* Hf3NiIr2Al3 (space group P-62m, No. 189): r²SCAN electrons per atom (filled shells, Hf 5d) 3.0, band centre from the Fermi level (filled shells, Hf 5d) -2.89 eV, electrons per atom (filled shells, Ni 3d) 8.9, band centre from the Fermi level (filled shells, Ni 3d) -2.25 eV, electrons per atom (filled shells, Ir 5d) 7.9, band centre from the Fermi level (filled shells, Ir 5d) -3.37 eV
* CeRuPO (space group P4/nmm): r²SCAN colour CIELAB (L*) 68, colour CIELAB (a*) 4, colour CIELAB (b*) 4, colour CIELAB (C*) 6
* Cu6ZnIn (space group P-6m2, No. 187): r²SCAN field gradient Vzz (Zn) -0.55 ×10²¹ V/m², field gradient's asymmetry (Zn) 0.00, quadrupole coupling size (Zn) 1.62 MHz, highest NQR line (Zn) 0.487 MHz, field gradient Vzz (In) 1.16 ×10²¹ V/m², field gradient's asymmetry (In) 0.00
* YNbSn (space group P4/nmm, No. 129): r²SCAN energy of formation -0.5 eV/atom